At the a calculation of effective masses (r²SCAN on HSE06's structure, without spin-orbit coupling) level, LiZnGaO3 (Cmc21, #36) shows an electron DOS mass of 0.34 m_0, a hole DOS mass of 2.86 m_0, a direction-averaged hole mass of 1.29 m_0, a minimum CB to CB+1 separation ΔE_min around the CBM of 2.19 eV, a lightest principal electron mass of 0.31 m_0 and an electron effective mass in the heaviest direction of 0.39 m_0.
According to r²SCAN+rVV10, Cd2AsBr (I-42d) has an electron DOS mass of 0.11 m_0, a hole DOS mass of 3.25 m_0, a minimum CB to CB+1 separation ΔE_min around the CBM of 2.07 eV, a lightest principal electron mass of 0.12 m_0, an electron effective mass in the heaviest direction of 0.12 m_0 and a splitting between the spin-up and spin-down conduction band minima of 0.00 eV.
At the a calculation of effective masses (r²SCAN on HSE06's structure, without spin-orbit coupling) level, SnP2O7 (P21/c) shows an electron DOS mass of 0.70 m_0, a hole DOS mass of 8.66 m_0, a direction-averaged hole mass of 8.40 m_0, a minimum CB to CB+1 separation ΔE_min around the CBM of 0.42 eV, a lightest principal electron mass of 0.68 m_0 and an electron effective mass in the heaviest direction of 0.74 m_0.
According to r²SCAN+rVV10, NaAgGaAlO4 (P2/m, #10) has an electron DOS mass of 0.60 m_0, a hole DOS mass of 13.89 m_0, a minimum CB to CB+1 separation ΔE_min around the CBM of 1.12 eV, a lightest principal electron mass of 0.48 m_0, an electron effective mass in the heaviest direction of 0.73 m_0 and a splitting between the spin-up and spin-down conduction band minima of 0.00 eV.
At the r²SCAN+rVV10 level, Hg3Cd5As4Br4 (P2/m) shows an electron DOS mass of 0.20 m_0, a hole DOS mass of 0.87 m_0, a minimum CB to CB+1 separation ΔE_min around the CBM of 0.59 eV, a lightest principal electron mass of 0.12 m_0, an electron effective mass in the heaviest direction of 0.32 m_0 and a splitting between the spin-up and spin-down conduction band minima of 0.00 eV.
As measured, PbS (Fm-3m) has an electron mass of 0.16 m_e (300 K, n-type, 1-17e17 cm-3, apparent Faraday mass assuming spherical energy surfaces, Faraday rotation). At the r²SCAN+rVV10 level, galena (PbS) (Fm-3m, #225) shows an electron DOS mass of 0.45 m_0, a hole DOS mass of 0.39 m_0, a minimum CB to CB+1 separation ΔE_min around the CBM of 1.50 eV, a lightest principal electron mass of 0.19 m_0, an electron effective mass in the heaviest direction of 0.19 m_0 and a splitting between the spin-up and spin-down conduction band minima of 0.00 eV.
According to a calculation of effective masses (r²SCAN on HSE06's structure, without spin-orbit coupling), thortveitite-type Mg2As2O7 (C2/m, #12) has an electron DOS mass of 0.42 m_0, a hole DOS mass of 3.22 m_0, a direction-averaged hole mass of 2.31 m_0, a minimum CB to CB+1 separation ΔE_min around the CBM of 3.43 eV, a lightest principal electron mass of 0.38 m_0 and an electron effective mass in the heaviest direction of 0.47 m_0.
At the r²SCAN+rVV10, without spin-orbit coupling, at 300 K level, KPd2Se3 (P-3m1, #164) shows an electron DOS mass of 2.51 m_0 and a hole DOS mass of 4.66 m_0.
According to a calculation of effective masses (r²SCAN on HSE06's structure, without spin-orbit coupling), Zr3SnO8 (P2, #3) has an electron DOS mass of 1.30 m_0, a hole DOS mass of 7.22 m_0, a direction-averaged hole mass of 3.63 m_0, a minimum CB to CB+1 separation ΔE_min around the CBM of 0.78 eV, a lightest principal electron mass of 0.95 m_0 and an electron effective mass in the heaviest direction of 2.08 m_0.
At the DFT (r2SCAN) level, Ag2ZnSiO4 (C2221, #20) shows an electron DOS mass of 0.39 m_0, a hole DOS mass of 8.92 m_0, a minimum CB to CB+1 separation ΔE_min around the CBM of 3.04 eV, a lightest principal electron mass of 0.30 m_0, an electron effective mass in the heaviest direction of 0.47 m_0 and a splitting between the spin-up and spin-down conduction band minima of 0.00 eV.
At the DFT (r2SCAN) level, Ra2PbTiO6 (P63/mmc, #194) shows an electron DOS mass of 0.29 m_0, a hole DOS mass of 6.65 m_0, a minimum CB to CB+1 separation ΔE_min around the CBM of 0.23 eV, a lightest principal electron mass of 0.28 m_0, an electron effective mass in the heaviest direction of 0.37 m_0 and a splitting between the spin-up and spin-down conduction band minima of 0.00 eV.
According to DFT (r2SCAN), K4TeO5 (I4, #79) has an electron DOS mass of 0.61 m_0, a hole DOS mass of 28.59 m_0, a minimum CB to CB+1 separation ΔE_min around the CBM of 3.46 eV, a lightest principal electron mass of 0.61 m_0, an electron effective mass in the heaviest direction of 0.66 m_0 and a splitting between the spin-up and spin-down conduction band minima of 0.00 eV.
According to a calculation of effective masses (r²SCAN on HSE06's structure, without spin-orbit coupling), LiGaO2 (Pna21) has an electron DOS mass of 0.42 m_0, a hole DOS mass of 2.46 m_0, a direction-averaged hole mass of 1.96 m_0, a minimum CB to CB+1 separation ΔE_min around the CBM of 3.14 eV, a lightest principal electron mass of 0.41 m_0 and an electron effective mass in the heaviest direction of 0.45 m_0.
At the a calculation of effective masses (r²SCAN on HSE06's structure, without spin-orbit coupling) level, TlTaO3F2 (Cc, #9) shows an electron DOS mass of 0.73 m_0, a hole DOS mass of 5.05 m_0, a direction-averaged hole mass of 3.07 m_0, a minimum CB to CB+1 separation ΔE_min around the CBM of 2.14 eV, a lightest principal electron mass of 0.48 m_0 and an electron effective mass in the heaviest direction of 1.11 m_0.
According to a calculation of effective masses (r²SCAN on HSE06's structure, without spin-orbit coupling), Zn3Se2Cl2 (P-4m2, #115) has an electron DOS mass of 0.29 m_0, a hole DOS mass of 4.72 m_0, a direction-averaged hole mass of 0.88 m_0, a minimum CB to CB+1 separation ΔE_min around the CBM of 1.43 eV, a lightest principal electron mass of 0.24 m_0 and an electron effective mass in the heaviest direction of 0.46 m_0.
At the a calculation of effective masses (r²SCAN on HSE06's structure, without spin-orbit coupling) level, PbHf3O8 (P2, #3) shows an electron DOS mass of 2.07 m_0, a hole DOS mass of 8.03 m_0, a direction-averaged hole mass of 4.18 m_0, a minimum CB to CB+1 separation ΔE_min around the CBM of 2.55 eV, a lightest principal electron mass of 1.00 m_0 and an electron effective mass in the heaviest direction of 2.69 m_0.
At the r²SCAN+rVV10, without spin-orbit coupling, at 300 K level, Ge3W4S11 (P-3, #147) shows an electron DOS mass of 2.87 m_0 and a hole DOS mass of 3.37 m_0.
According to r²SCAN+rVV10, CdZnInOF5 (Pca21, #29) has an electron DOS mass of 0.37 m_0, a hole DOS mass of 8.41 m_0, a minimum CB to CB+1 separation ΔE_min around the CBM of 0.70 eV, a lightest principal electron mass of 0.35 m_0, an electron effective mass in the heaviest direction of 0.39 m_0 and a splitting between the spin-up and spin-down conduction band minima of 0.00 eV.
At the DFT (r2SCAN) level, NdCrSe3 (Pnma, #62) shows an electron DOS mass of 0.49 m_0, a hole DOS mass of 0.64 m_0, a minimum CB to CB+1 separation ΔE_min around the CBM of 0.35 eV, a lightest principal electron mass of 0.34 m_0, an electron effective mass in the heaviest direction of 0.80 m_0 and a splitting between the spin-up and spin-down conduction band minima of 0.00 eV.
At the DFT (r2SCAN) level, NH4AlGeO4 (Pna21) shows an electron DOS mass of 0.46 m_0, a hole DOS mass of 5.23 m_0, a minimum CB to CB+1 separation ΔE_min around the CBM of 1.37 eV, a lightest principal electron mass of 0.46 m_0, an electron effective mass in the heaviest direction of 0.48 m_0 and a splitting between the spin-up and spin-down conduction band minima of 0.00 eV.
According to a calculation of effective masses (r²SCAN on HSE06's structure, without spin-orbit coupling), Li2GaGeO3N (P21, #4) has an electron DOS mass of 0.40 m_0, a hole DOS mass of 6.88 m_0, a direction-averaged hole mass of 5.26 m_0, a minimum CB to CB+1 separation ΔE_min around the CBM of 2.78 eV, a lightest principal electron mass of 0.37 m_0 and an electron effective mass in the heaviest direction of 0.48 m_0.
At the r²SCAN+rVV10 level, Bi2HfO4S (P21/c, #14) shows an electron DOS mass of 0.30 m_0, a hole DOS mass of 4.99 m_0, a minimum CB to CB+1 separation ΔE_min around the CBM of 0.31 eV, a lightest principal electron mass of 0.21 m_0, an electron effective mass in the heaviest direction of 0.75 m_0 and a splitting between the spin-up and spin-down conduction band minima of 0.00 eV.
According to DFT (r2SCAN), Sn2Ge2SeS3 (Pm, #6) has an electron DOS mass of 0.82 m_0, a hole DOS mass of 0.85 m_0, a minimum CB to CB+1 separation ΔE_min around the CBM of 0.01 eV, a lightest principal electron mass of 0.19 m_0, an electron effective mass in the heaviest direction of 0.50 m_0 and a splitting between the spin-up and spin-down conduction band minima of 0.00 eV.
According to a calculation of effective masses (r²SCAN on HSE06's structure, without spin-orbit coupling), Li2CdGa2O5 (C222, #21) has an electron DOS mass of 0.44 m_0, a hole DOS mass of 7.32 m_0, a direction-averaged hole mass of 4.82 m_0, a minimum CB to CB+1 separation ΔE_min around the CBM of 2.16 eV, a lightest principal electron mass of 0.42 m_0 and an electron effective mass in the heaviest direction of 0.52 m_0.
At the r²SCAN+rVV10, without spin-orbit coupling, at 300 K level, Ba4Pt3Si16P4 (P-43n) shows an electron DOS mass of 5.09 m_0 and a hole DOS mass of 4.61 m_0.
At the r²SCAN+rVV10 level, Na2SnS3 (C2/m, #12) shows an electron DOS mass of 1.82 m_0, a hole DOS mass of 5.50 m_0, a minimum CB to CB+1 separation ΔE_min around the CBM of 0.24 eV, a lightest principal electron mass of 0.76 m_0, an electron effective mass in the heaviest direction of 1.27 m_0 and a splitting between the spin-up and spin-down conduction band minima of 0.00 eV.
At the r²SCAN+rVV10, without spin-orbit coupling, at 300 K level, Sb2SeS2 (Pnma, #62) shows an electron DOS mass of 1.65 m_0 and a hole DOS mass of 1.09 m_0.
At the r²SCAN+rVV10 level, HgCdAsBr (Pmma, #51) shows an electron DOS mass of 0.19 m_0, a hole DOS mass of 2.30 m_0, a minimum CB to CB+1 separation ΔE_min around the CBM of 0.83 eV, a lightest principal electron mass of 0.13 m_0, an electron effective mass in the heaviest direction of 0.29 m_0 and a splitting between the spin-up and spin-down conduction band minima of 0.00 eV.
At the r²SCAN+rVV10 level, monoclinic NaSbS2 shows an electron DOS mass of 1.47 m_0, a hole DOS mass of 0.37 m_0, a minimum CB to CB+1 separation ΔE_min around the CBM of 0.00 eV, a lightest principal electron mass of 0.20 m_0, an electron effective mass in the heaviest direction of 4.50 m_0 and a splitting between the spin-up and spin-down conduction band minima of 0.00 eV.
According to DFT (r2SCAN), BaCa2MgCd5AsP5 (Cm, #8) has an electron DOS mass of 0.16 m_0, a hole DOS mass of 0.84 m_0, a minimum CB to CB+1 separation ΔE_min around the CBM of 0.17 eV, a lightest principal electron mass of 0.16 m_0, an electron effective mass in the heaviest direction of 0.20 m_0 and a splitting between the lowest and next conduction bands at the conduction band minimum of 0.23 eV.
At the a calculation of effective masses (r²SCAN on HSE06's structure, without spin-orbit coupling) level, Zn5BeSe4Br4 (Cmm2, #35) shows an electron DOS mass of 0.29 m_0, a hole DOS mass of 3.02 m_0, a direction-averaged hole mass of 0.97 m_0, a minimum CB to CB+1 separation ΔE_min around the CBM of 1.08 eV, a lightest principal electron mass of 0.24 m_0 and an electron effective mass in the heaviest direction of 0.43 m_0.
At the DFT (r2SCAN) level, GaHf2(CN2)N3 (P-6m2, #187) shows an electron DOS mass of 0.66 m_0, a hole DOS mass of 1.45 m_0, a minimum CB to CB+1 separation ΔE_min around the CBM of 0.15 eV, a lightest principal electron mass of 0.60 m_0, an electron effective mass in the heaviest direction of 0.66 m_0 and a splitting between the spin-up and spin-down conduction band minima of 0.00 eV.